DFT results

Within r2SCAN+SOC + Boltzmann transport with a constant mean free path, Cu3Ti-type Cu$_{3}$Sn (r2SCAN structure, axes a < c < b) (remark: the same calculation in r2SCAN missed its lab check) is found to have a Hall carrier concentration n$_{H}$ at 295 K (from the magnitude of the mean R$_{H}$) of 4.84 ×10²² cm⁻³ and a Hall mobility per nm of mean free path at 295 K of 1.32 cm²/Vs. tetragonal lanthanum rhodium phosphide (LaRh$_{2}$P$_{2}$) [P4/nmm, tetragonal] (r2SCAN structure) was studied in LAK + Boltzmann transport with a constant mean free path (remark: the same calculation in r2SCAN missed its lab check; so anisotropic that a polycrystal's value can lie far from the mean), where its Hall carrier concentration n$_{H}$ at 295 K (from the magnitude of the mean R$_{H}$) equals 1.29 ×10²² cm⁻³ and its Hall mobility per nm of mean free path at 295 K equals 2.50 cm²/Vs.